| Compound | Space group | Method | Result |
|---|---|---|---|
| Nd3Si2S8Br | C2/c | r2SCAN meta-GGA | mean Bader basin volume (Nd) 19.1 Å³; mean Bader basin volume (Si) 5.2 Å³; mean Bader basin volume (S) 27.9 Å³; mean Bader basin volume (Br) 37.5 Å³ |
| C6H12N5NaO5 | P-1 | r2SCAN+rVV10 shifted to the HSE06 gap | refractive index at 589 nm (at 24° from b) 1.48; refractive index at 589 nm (at 37° from a) 1.75; refractive index at 589 nm (at 46° from c) 2.10 |